DFT results

We ran MACE-MPA-0 (machine-learned potential) on M'-LuTaO$_4$ (P2/c) and found that its energy of formation is -3.5 eV per atom.

We ran PET-OMat-S (machine-learned potential) on Ti6VCrMn8 (I4/mmm) and found that its energy of formation is -0.3 eV per atom.

We ran DFT-PBEsol on Y$_3$ScAl$_4$ (Im$\bar{3}$m) and found that its energy of formation is -0.4 eV per atom.

We ran DFT-HSE06 on a freestanding sheet of AgP$_2$VS$_6$ (remark: not the ground state) and found that its energy of formation is -0.6 eV per atom.

When InGaP$_2$ (Cm) is calculated with DFT (LDA) (remark: doubtful: it includes the strain energy of another functional's geometry), the energy of formation is -0.3 eV per atom.

We ran PET-OMat-S (machine-learned potential) on HfZr$_2$MoC$_4$ (C2/m) and found that its energy of formation is -0.7 eV per atom.

When ThCr2Si2-type BaRh2As2 (I4/mmm) is calculated with PET-MAD-S 1.6 (machine-learned potential), the energy of formation is -1.0 eV per atom.

We ran r2SCAN+SOC on La$_8$Al$_2$Ge (C2/m) (remark: doubtful: it includes the strain energy of another functional's geometry) and found that its energy of formation is -0.3 eV per atom.

When Au$_6$CuAgSn$_6$ (R3) is calculated with DFT-PBEsol, the energy of formation is -0.1 eV per atom.

We ran DFT-r2SCAN on IrPdGe$_2$ (Pmn2$_1$) and found that its energy of formation is -0.4 eV per atom.

We ran DFT-PBEsol on TaMo$_5$ (P$\bar{3}$m1) and found that its energy of formation is -0.1 eV per atom.

We ran DFT-PBEsol on Ta$_4$NbSe$_4$ (I4/m) and found that its energy of formation is -0.6 eV per atom.